Ag$_2$Sn$_3$ (space group P$\bar{3}$m1, #164)
functional: PBEsol
N(E) within ~0.2 eV of E$_F$: 0.428 states/eV per atom
second-order elastic constant C$_{11}$: 69.45 GPa
second-order elastic constant C$_{12}$: 66.15 GPa
second-order elastic constant C$_{13}$: 60.47 GPa
second-order elastic constant C$_{33}$: 72.71 GPa
second-order elastic constant C$_{44}$: 0.72 GPa

In2Se (space group C2/m)
functional: HSE06
remark: doubtful: this method may have relaxed the cell to another structure than the given one
N(E) within ~0.2 eV of E$_F$: 0.175 states/eV per atom

YRh$_3$B$_2$ (space group P6/mmm, #191)
functional: MS2
N(E) within ~0.2 eV of E$_F$: 0.407 states/eV per atom

Ir$_3$In$_2$Al (space group P4/mmm, #123), (001) biaxial strain, ε = +3.6%
functional: r2SCAN+SOC
N(E) within ~0.2 eV of E$_F$: 0.325 states/eV per atom
total energy per atom referenced to zero strain: 27.34 meV atom⁻¹
average in-plane stress (σ$_{xx}$ + σ$_{yy}$)/2 (tensile > 0): 6.697 GPa

AlPdBaSi2 (space group I-4m2)
functional: LDA
N(E) within ~0.2 eV of E$_F$: 0.260 states/eV per atom

PdLaBa2O6 (space group Fm-3m)
functional: r2SCAN+rVV10
N(E) within ~0.2 eV of E$_F$: 0.854 states/eV per atom

Sc$_4$As$_3$Te (space group Cmmm, #65)
functional: HISS+SOC
N(E) within ~0.2 eV of E$_F$: 0.214 states/eV per atom

hexagonal vanadium disilicide
functional: optB88-vdW
N(E) within ~0.2 eV of E$_F$: 0.580 states/eV per atom

IrPt5Ni3 (space group P31m)
functional: r2SCAN+rVV10
N(E) within ~0.2 eV of E$_F$: 0.713 states/eV per atom
DOS spin polarization near E$_F$: -27.98 %
highest spin moment of any atom: 1.127 μ_B

MoPt2-type VNi$_2$, (010) biaxial strain, ε = +0.8%
functional: HSE06
N(E) within ~0.2 eV of E$_F$: 0.611 states/eV per atom
Fermi-surface average of v$_F$: 4.922 10⁵ m/s
total energy per atom referenced to zero strain: 0.941 meV atom⁻¹
average in-plane stress (σ$_{xx}$ + σ$_{yy}$)/2 (tensile > 0): 1.722 GPa

FePt$_2$Cd (space group P4/mmm, #123)
functional: optB88-vdW
N(E) within ~0.2 eV of E$_F$: 0.635 states/eV per atom
Fermi-surface average of v$_F$: 4.670 10⁵ m/s
DOS spin polarization near E$_F$: -52.85 %
highest spin moment of any atom: 2.998 μ_B

HfSiCSn (space group R3m, #160), at the lattice parameters of GeSiCSn
functional: r2SCAN
N(E) within ~0.2 eV of E$_F$: 0.750 states/eV per atom
Fermi-surface average of v$_F$: 2.069 10⁵ m/s

NdCuSi (space group P6$_3$/mmc, #194)
functional: PBEsol
N(E) within ~0.2 eV of E$_F$: 3.114 states/eV per atom
DOS spin polarization near E$_F$: 88.24 %
highest spin moment of any atom: 2.987 μ_B

TaSi (space group Pnma, #62), ε_[001] = +0.5%, uniaxial
functional: PBEsol
N(E) within ~0.2 eV of E$_F$: 0.523 states/eV per atom
total energy per atom referenced to zero strain: 0.385 meV atom⁻¹
uniaxial stress (tension positive): 1.664 GPa

NiAl2 (space group I4/mcm)
functional: PBEsol
N(E) within ~0.2 eV of E$_F$: 0.399 states/eV per atom
Drude ħω_p (rms average over x, y and z): 7.020 eV
in-plane Drude plasma frequency: 7.678 eV
intraband plasma frequency ω$_p$ (E ∥ c): 5.471 eV
mean ρ$_0$ × λ over crystal directions: 8.459 10⁻¹⁶ Ω m²
product of resistivity and electron mean free path in the ab plane: 7.209 10⁻¹⁶ Ω m²

HfRh$_2$Cu (space group P4/mmm, #123)
functional: PBEsol
N(E) within ~0.2 eV of E$_F$: 0.881 states/eV per atom
Fermi-surface average of v$_F$: 2.853 10⁵ m/s
arithmetic mean of the Voigt and Reuss shear moduli: 93.88 GPa
Hill-averaged Young's modulus: 245.8 GPa
second-order elastic constant C$_{11}$: 306.0 GPa
second-order elastic constant C$_{12}$: 146.7 GPa